Computed values

PET-OMat-S (machine-learned potential) run on Fe4Pt3Ni [C2/m] finished: formation energy from the elements = -0.2 eV per atom
LDA run on tetragonal Co3Si5W [I-4m2, #119] finished: mean density of states in a window of roughly ±0.2 eV centred on EF = 0.274 states/eV per atom
PBEsol run on hexagonal GaN2NiZr4 [P-6m2, #187], ε_biax = +1.5% in the (0001) plane finished: mean density of states in a window of roughly ±0.2 eV centred on EF = 0.688 states/eV per atom, energy difference ΔE with respect to the unstrained lattice = 5.357 meV atom⁻¹, average in-plane stress (tensile positive) = 3.616 GPa
PBEsol+U run on rhombohedral AlCoLa2O6 [R-3, #148] finished: effective mass of electrons = 1.26 m0